HSE06 on r2SCAN geometries gives a Ga atom (bonded to 4 O; 3.65 Å from the defect) at an O vacancy (charge +2; the missing O was bonded to 2 Ga and 1 Zn; nearest metals Ga at 2.3 Å, Zn at 2.3 Å, Ga at 2.4 Å, Ga at 3.1 Å and Ga at 3.4 Å) in amorphous gallium zinc oxide with an atomic Ga:Zn ratio of 2:1 (remark: such values missed their lab check; a learned potential made the glass) a ⁷¹Ga quadrupole coupling C_Q (eQV_zz/h) of 21.5 MHz.
HSE06 on r2SCAN geometries gives a Ga atom (bonded to 5 O; 3.53 Å from the defect) at an O vacancy holding one H (charge -1; as H on metal; the missing O was bonded to 3 Ga and 1 Zn; nearest metals Ga at 1.5 Å, Ga at 1.8 Å, Zn at 2.2 Å, Ga at 2.4 Å and Zn at 3.4 Å) in amorphous In-Ga-Zn oxide (In:Ga:Zn = 1:4:1) (remark: such values missed their lab check; a learned potential made the glass; it may ionize in a larger cell; metals trap two of the electrons, and in HSE06 such forms are almost never as stable as charge +1) a ⁷¹Ga quadrupole coupling C_Q (eQV_zz/h) of 13.2 MHz.
LAK on r2SCAN geometries predicts that a Ga atom (bonded to 6 O; 3.50 Å from the defect) at an O vacancy holding one H (charge +1; as H on metal; the missing O was bonded to 3 Ga; nearest metals Ga at 1.7 Å, Ga at 2.3 Å, Ga at 2.5 Å, Ga at 2.9 Å and Ga at 3.3 Å) in amorphous Ga-Zn oxide (Ga:Zn = 5:1) (remark: such values missed their lab check; a learned potential made the glass) has a ⁷¹Ga quadrupole coupling C_Q (eQV_zz/h) of 19.6 MHz.
HSE06 on r2SCAN geometries gives a Ga atom (bonded to 4 O; 3.80 Å from the defect) at an O vacancy (charge 0; the missing O was bonded to 3 Ga; nearest metals Ga at 1.5 Å, Ga at 1.6 Å, Ga at 2.3 Å, In at 3.5 Å and Ga at 3.7 Å) in amorphous In-Ga oxide (In:Ga = 1:5) (remark: such values missed their lab check; a learned potential made the glass) a ⁷¹Ga quadrupole coupling C_Q (eQV_zz/h) of -27.8 MHz.
LAK on r2SCAN geometries predicts that a Ga atom (bonded to 4 O; 3.11 Å from the defect) at interstitial H (charge -1; as H on metal; nearest metals Ga at 1.5 Å, In at 2.5 Å, Ga at 2.6 Å, Ga at 3.1 Å and In at 3.4 Å) in amorphous In-Ga oxide (In:Ga = 2:1) (remark: such values missed their lab check; a learned potential made the glass; usually not the lowest form at this charge; includes a lasting rearrangement of the glass) has a ⁷¹Ga quadrupole coupling C_Q (eQV_zz/h) of 14.7 MHz.
LAK on r2SCAN geometries gives a Ga atom (bonded to 4 O at 1.78 to 1.88 Å) in amorphous mixed oxide of indium, gallium and zinc in the atomic proportions 1:3:2 (no defects, quench #8) (remark: such values missed their lab check; a learned potential made the glass) a ⁷¹Ga quadrupole coupling C_Q (eQV_zz/h) of -18.9 MHz.
r2SCAN predicts that a Ga atom (bonded to 4 O; 3.85 Å from the defect) (the lower in coupling of 2 such) at an O vacancy holding two H (charge +2; as one H on metal and a hydroxyl; the missing O was bonded to 2 Ga and 1 Zn; nearest metals Zn at 1.7 Å, Ga at 1.8 Å, Ga at 3.0 Å, Ga at 3.1 Å and Ga at 3.6 Å) in amorphous Ga-Zn oxide (Ga:Zn = 1:1) (remark: such values missed their lab check; a learned potential made the glass; includes a lasting rearrangement of the glass; the sign means little, as η is near 1) has a ⁷¹Ga quadrupole coupling C_Q (eQV_zz/h) of 8.2 MHz and a quadrupole asymmetry parameter η of 0.92.
LAK on r2SCAN geometries predicts that a Ga atom (bonded to 4 O; to 5 O without the defect; 2.15 Å from the defect) at an O vacancy (charge 0; the missing O was bonded to 1 In and 2 Ga; nearest metals Ga at 1.5 Å, In at 1.9 Å, Ga at 2.2 Å, Ga at 3.4 Å and Ga at 3.5 Å) in amorphous In-Ga-Zn oxide (In:Ga:Zn = 3:2:1) (remark: such values missed their lab check; a learned potential made the glass) has a ⁷¹Ga quadrupole coupling C_Q (eQV_zz/h) of -11.0 MHz.